Simulation summary

the (001) CoPt2 surface (No. 141) (slab thickness = 17.2 Å) was studied in r2SCAN+rVV10, where its net magnetization equals 0.95 Bohr magnetons per atom.
Within DFT-HSE06, the (10-11) Ni2Sn3 surface (No. 167) (slab thickness = 10.5 Å) is found to have a computed band gap Eg of 0.00 eV.
Eu2H3Br (P-3m1) was studied in PBEsol+SOC (remark: doubtful), where its maximum site-projected spin moment equals 6.587 μ_B and its magnitude of the largest atomic orbital magnetic moment equals 0.118 μ_B.
Within HISS, SmAgPb (No. 186) is found to have a net magnetization of 1.71 Bohr magnetons per atom.
CdHg4ZnS6 (No. 8) was studied in HISS, where its computed Eg (direct) equals 1.429 eV.
the (11-20) Cd3HgS2Te2 surface (No. 156) (slab thickness = 10.9 Å) was studied in r2SCAN+D3(BJ), where its computed band gap Eg equals 1.35 eV.
The neutral Sn vacancy (V_Sn) in Hf5AlSn2 (No. 15) (pure-element reservoirs, 32-atom supercell) was studied in DFT-PBEsol, where its E_form equals 3.62 eV.
Ir substituting for Sn in alpha-SnS (Pnma) (1 in 16) was studied in MACE-MPA-0 (machine-learned potential), where its substitution energy equals 1.87 eV.
A Bi dopant on a La site (Bi_La) in La2SnI2 (No. 166) (1/14 substitution) was studied in DD-r2SCANH, where its computed largest eigenvalue gap in the neighborhood of the Fermi level equals 0.874 eV and its computed ε(lowest unoccupied) − ε(highest occupied) equals 0.874 eV.
Within DFT-PBEsol, the (001) MgPb2S3 surface (No. 71) (slab thickness = 12.2 Å) is found to have a computed band gap Eg of 1.15 eV.
A (001)-oriented film of Nb2Ru (approx. thickness 10 Å, V instead of the outermost Nb) was studied in DFT-r2SCAN, where its net magnetization equals 0.81 Bohr magnetons per atom.
Within DFT-PBEsol, Te substituting for S (5-fold site) in Na2GeS3 (P21/c) (1 in 12) is found to have a substitution energy of 0.89 eV.
Within DFT-HSE06, La2AsTe (R-3m) is found to have a near-Fermi-level density of states (DOS, window half-width ≈ 0.2 eV) of 0.363 states/eV per atom and an average Fermi velocity of 6.610 10⁵ m/s.
Within DFT-PBEsol, MgAg2SiTe2S2 (No. 5) is found to have a volume per atom of 25.3 A^3/atom.
Within DFT-HSE06, a (10-11) film of PtAg2 (about 11 Å thick ({511} on the underlying cubic axes), with Cu for the outermost Ag) is found to have a WF of 4.68 eV.
TaNi2Zn (No. 123) was studied in WC, where its near-Fermi-level density of states (DOS, window half-width ≈ 0.4 eV) equals 0.611 states/eV per atom.
Within r2SCAN+D3(BJ), a two-dimensional (2D) nanosheet of SiSe2 (No. 115) (2-layer slab) is found to have a computed Eg (direct) of 1.653 eV.
Within DFT-PBEsol, LaPtGa2 (No. 63) is found to have a ΔEf of -0.92 eV atom⁻¹.
Within mBEEF, the neutral Zn vacancy (V_Zn) (6-fold site) in MgZn3Sn2O8 (No. 12) (pure-element reservoirs, 28-atom supercell) (remark: doubtful: it includes the strain energy of another functional's geometry) is found to have an E_form of 5.85 eV.
the (11-20) Ni3AgAl4 surface (No. 160) (slab thickness = 4.1 Å) was studied in DFT-PBEsol (remark: doubtful: the cells may differ in a second way, such as a distortion that only some of them made, so their differences needn't come from the stated change), where its γ_surf equals 1.43 J/m^2.
Within DFT-HSE06, a two-dimensional (2D) nanosheet of Hf3S4Se2 is found to have a computed largest eigenvalue gap in the neighborhood of the Fermi level of 1.824 eV and a computed ε(lowest unoccupied) − ε(highest occupied) of 1.824 eV.
A Sb dopant on a S site (Sb_S) (site 1 of 3) in Pt3TeS3Se2 (No. 156) (1/12 substitution) was studied in GFN1-xTB (tight binding), where its near-Fermi-level density of states (DOS, window half-width ≈ 0.4 eV) equals 0.304 states/eV per atom.
Within DFT-r2SCAN, a La dopant on a Sr site (La_Sr) in Cs2SrMgBr6 (No. 225) (doped with 25% lanthanum) is found to have a length of lattice vector a of 11.32 Å, a mean dopant–neighbour distance over the 6 closest atoms of 2.995 Å and a relative variation of the volume per atom of 0.278 %.
Within TM, Bi substituting for Sn (site 1 of 2) in Sn6AsTe3S2 (C2/m) (1 in 18) (remark: doubtful: it includes the strain energy of another functional's geometry) is found to have a substitution energy of 0.17 eV.
A Zn dopant on a Sn site (Zn_Sn) (site 1 of 2) in Au4Ag5InSn2 (No. 156) (1/8 substitution) was studied in WC (remark: doubtful: it includes the strain energy of another functional's geometry), where its substitution energy equals -0.54 eV.
Within DFT-PBEsol, the neutral Pd vacancy (V_Pd) (site 3 of 5) in ZrPd12Bi3 (No. 123) (pure-element reservoirs, 32-atom supercell) is found to have an E_form of 0.93 eV.
Sb substituting for V (12-fold site) in V5Se4 (I4/m) (1 in 15) was studied in DFT-r2SCAN, where its substitution energy equals 3.34 eV.
The neutral Lu vacancy (V_Lu) in LuFe2 (No. 194) (Fe-rich limit, 36-atom supercell) was studied in PET-OMat-S (machine-learned potential), where its E_form equals 2.04 eV.
A neutral Rh-on-Pd antisite in RuRh5Pd2 (I4/mmm) (32-atom cell, from the pure elements) was studied in MACE-MPA-0 (machine-learned potential), where its E_form equals 0.05 eV.
Within DFT-r2SCAN, Cd4Hg3Se3Te4 (Cm) is found to have a length of lattice vector a of 7.827 Å, a unit cell dimension b of 4.519 Å and a lattice constant c of 25.91 Å.
Within DFT-PBEsol, RuPdAs (No. 216) is found to have a volume per atom of 15.5 A^3/atom.
Within BEEF-vdW, the (100) BaAgSF surface (No. 129) (slab thickness = 8.4 Å) (remark: doubtful: it includes the strain energy of another functional's geometry) is found to have a γ_surf of 0.63 J/m^2.